Computed values

the (10-10) La3IrSn3Ge2 surface (No. 189) (slab thickness = 19.8 Å) was studied in BLYP, where its theoretical energy band gap equals 0.00 eV.
Within r²SCAN, the (110) YAu4Sn surface (No. 123) (slab thickness = 10.3 Å) is found to have an average DOS within approximately ±0.2 eV of the Fermi level of 0.356 states/eV per atom.
Within rMS-RPBEl, neutral antisite In on the Au sublattice (In_Au) (next to 4 Ag and 4 In) in Au3Ag2In4 (No. 156) (36-atom host supercell) is found to have an average DOS within approximately ±0.4 eV of the Fermi level of 0.337 states/eV per atom.
Within HSE12s, a (110)-oriented slab of ordered Mg0.8Zn0.2Ag (thickness: approx. 9 Å) is found to have an electron work function of 4.10 eV.
A substitutional La impurity at the Gd site (La_Gd) in M'-type gadolinium orthotantalate (site fraction 1/4) was studied in PBEsol, where its net spin magnetic moment per cell equals 21 Bohr magnetons and its maximum local spin moment equals 6.873 Bohr magnetons.
Within WC, ScAl2B3N6 (No. 157) is found to have an average volume per atom of 8.8 Å³/atom.
Within PBEsol, Pd substituting for Pt (next to 8 Pt and 4 V) in V2Pt3 (I4/mmm) (1 in 15) is found to have an average DOS within approximately ±0.4 eV of the Fermi level of 0.811 states/eV per atom.
A (010)-oriented slab of Nb3Ru (~9 Å slab cut parallel to {110} of the cubic parent structure, with Mo occupying the outermost Nb sites) was studied in PBEsol, where its electron work function equals 4.63 eV.